DFT results

crystal & symmetry & system & method & r2SCAN phonon-limited temperature coefficient of resistivity α at room temperature with any correction for spin-orbit coupling [% per K] \\
\hline
LuScSbTe & Pmma & spin-orbit: if heavy & Ziman's formula (on r²SCAN's electron-phonon coupling, with PBEsol's spin-orbit correction) & 0.360 \\
Pt$_{3}$TeSe$_{3}$ & R3m, #160 & spin-orbit: if heavy & Ziman's formula (on r²SCAN's electron-phonon coupling, with PBEsol's spin-orbit correction) & 0.355 \\
MgHfH$_{4}$ & R$\bar{3}$m, #166 & spin-orbit: if heavy & Ziman's formula (on r²SCAN's electron-phonon coupling, with PBEsol's spin-orbit correction) & 0.430 \\
δ-HfN & - & - & Ziman's formula (on r²SCAN's electron-phonon coupling, with PBEsol's spin-orbit correction) & 0.399 \\